Computed values

compound	system	functional	remark	¹¹⁵In quadrupolar coupling constant C_Q [MHz]	EFG asymmetry parameter η
amorphous InGaZnO4 of low density (5.53 g/cm³)	In atom (bonded to 5 O; 3.90 Å from the defect) at an O vacancy (charge +2; the missing O was bonded to 2 In, 1 Ga and 1 Zn; nearest metals Ga at 2.0 Å, Zn at 2.0 Å, In at 2.2 Å, In at 2.7 Å and In at 2.8 Å)	DFT-r2SCAN	such values missed their lab check, which had only other elements; a learned potential made the glass	277	0.62
amorphous In-Ga-O with In:Ga = 1:1	In atom (with a share of the trapped electrons; neighbours O at 2.11, 2.17, 2.17, 2.37 and 2.41 Å; nearest metal In at 2.70 Å; 3.04 Å from the defect) at interstitial H (charge -1; as a hydroxyl; nearest metals In at 2.6 Å, In at 2.7 Å, Ga at 2.8 Å, In at 2.8 Å and In at 3.0 Å)	LAK on r2SCAN geometries	such values missed their lab check, which had only other elements; a learned potential made the glass; the structure isn't a minimum in HSE06; metals trap two of the electrons, and in HSE06 such forms are almost never as stable as charge +1; includes a lasting rearrangement of the glass; the sign means little, as η is near 1	158	0.99